Simulation summary

Formula, Method, Remark, WF [eV]
"Mg-alloyed Ir(111), with a top-layer Mg fraction of 0.25", RPBE, the added element's arrangement is assumed, 4.66